r2SCAN meta-GGA predicts that tetragonal BiCdBaAs [I4/mmm] has a mean atomic volume of 31 Å³/atom. HSE06 hybrid DFT gives Lu2GaAlO6 [P31m] a mean atomic volume of 12 Å³/atom. r2SCAN meta-GGA predicts that GdHfAl6 [I4mm] has a bulk elastic modulus of 92 GPa. DFT (PBE) predicts that Ta3W2Si3C [P63/mcm] has a mean atomic volume of 14 Å³/atom. r2SCAN meta-GGA gives orthorhombic SnAg2K2Te4 [Ibam] a total magnetic moment per atom of 0.0 Bohr magnetons per atom. r2SCAN+D4 predicts that trigonal TiZr2S6 [P-31m] has a ΔEf of -1.7 eV atom⁻¹. r2SCAN+rVV10 gives diamond-cubic germanium a ΔEf of 0.0 eV atom⁻¹. r2SCAN+rVV10 predicts that orthorhombic ThBr2F2 [Cmcm] has a total magnetic moment per atom of 0.0 Bohr magnetons per atom. r2SCAN meta-GGA predicts that hexagonal NbYN2 [P63/mmc] has a ΔEf of -1.6 eV atom⁻¹. the RPA on formation and cohesion (on PBEsol's orbitals) gives tetragonal Sn3PdRu5Mg3 [I-4m2] (remark: from white Sn) an E_f (RPA) of -0.28 eV atom⁻¹. r2SCAN+rVV10 gives CsLiHg2Br6 [I4/mcm] a shear modulus of elasticity of 3 GPa and a Young's modulus of elasticity of 8 GPa. DFT (PBE) predicts that rhombohedral ZnPbF6 [R-3] has a total magnetic moment per atom of 0.0 Bohr magnetons per atom. HSE06 hybrid DFT gives monoclinic Li4SbS2Br3 [P21/m] a calculated E_gap of 2.5 eV. HSE06 hybrid DFT gives rhombohedral strontium nitride iodide (Sr2NI) [R-3m] a calculated minimum direct band gap of 2.91 eV and a calculated density of 4.87 g cm⁻³. r2SCAN meta-GGA predicts that tetragonal TcUK2O6 [P4/mbm] has a total magnetic moment per atom of 0.0 Bohr magnetons per atom. r2SCAN meta-GGA predicts that cubic Ir3Y4 [I-43d] has a calculated density of 9.86 g cm⁻³, a cohesive energy (E_coh) of 6.18 eV atom⁻¹ and a DOS at the Fermi level of 0.47 per eV per atom.